Computed values

Crystal & Symmetry & Functional & Remark & Result \\
\hline
tetragonal LaPdCuSn2 & P4/nmm & r2SCAN meta-GGA & - & heat of formation -0.67 eV/atom \\
tetragonal WRh5Zn4 & P4/mmm & r2SCAN meta-GGA & - & average net Bader charge per W atom 0.86 e; average net Bader charge per Rh atom -0.53 e; average net Bader charge per Zn atom 0.45 e \\
monoclinic Ga2Te3 & Cc & r2SCAN+rVV10 shifted to the HSE06 gap & - & calculated onset–gap separation (E_onset − E_gap) 0.44 eV; direct-transition absorption onset at α = 10 × 10⁴ cm⁻¹ 2.13 eV; direct absorption coefficient at 589 nm 9.3 per μm; limiting efficiency of a 0.5-micrometre-thick solar cell based on the direct absorption spectrum 20.5 % \\
triclinic Li4FeCrO6 & P1 & r2SCAN+U & - & electron effective mass for density of states calculations 7.5 m_0; effective density of states in the conduction band at 300 K 5.2e+20 cm^-3; energy offset of the next same-spin conduction band 0.12 eV; mh* 6.0 m_0; density-of-states mass md* for holes 8.4 m_0; effective density of states in the valence band at 300 K 6.1e+20 cm^-3 \\
triclinic NiGa(BO3)2 & P-1 & r2SCAN+U & - & second-order elastic constant C24 7.1 GPa; second-order elastic constant C25 4.7 GPa; second-order elastic constant C26 0.9 GPa; second-order elastic constant C34 -10.0 GPa; second-order elastic constant C35 -3.5 GPa; second-order elastic constant C36 0.8 GPa \\
tetragonal Mg2PtAg & P4/mmm & r2SCAN meta-GGA & elastically unstable & second-order elastic constant C11 89.3 GPa; second-order elastic constant C12 95.7 GPa; second-order elastic constant C13 87.0 GPa; second-order elastic constant C33 91.8 GPa; second-order elastic constant C44 65.1 GPa; second-order elastic constant C66 53.1 GPa \\
orthorhombic ordered Mg0.5Zn1.5Cu & Cmcm & r2SCAN meta-GGA & - & reflectivity (450 nm) 75 %; reflectivity (550 nm) 80 %; reflectivity (633 nm) 78 %; reflectivity (650 nm) 78 % \\
tetragonal GdPd2Si2 & I4/mmm & r2SCAN meta-GGA & metallic, and in good metals electrons carry most of the heat & electronic thermal conductivity at 300 K from the Wiedemann–Franz law (PBEsol) 37 W/mK; bulk/shear modulus ratio 2.32; longitudinal sound velocity vL 5.15 km/s; transverse wave speed cT 2.69 km/s; average sound velocity 3.01 km/s; Debye temperature TD 348 K; κ_min 0.88 W/mK \\
tetragonal MgCo4Zn8 & I4/mmm & r2SCAN meta-GGA & - & imaginary part of the interband dielectric function at 0.5 eV 45; imaginary part of the interband dielectric function at 0.75 eV 32; imaginary part of the interband dielectric function at 1 eV 18; imaginary part of the interband dielectric function at 1.25 eV 18; imaginary part of the interband dielectric function at 1.5 eV 20; imaginary part of the interband dielectric function at 2 eV 18 \\
YNiP2 & I-4m2 & r2SCAN meta-GGA & - & Y 4d partial density of states at the Fermi level per eV per Y atom 0.33; Ni 3d partial density of states at the Fermi level per eV per Ni atom 0.34; P 3p partial density of states at the Fermi level per eV per P atom 0.23 \\
orthorhombic K2HBO2 & Cmc2_1 & r2SCAN meta-GGA & - & CBM effective mass 2.30 m_0 \\
tetragonal Cr2PaSbO8 & I-4m2 & HSE06 hybrid DFT & - & calculated band gap 1.53 eV \\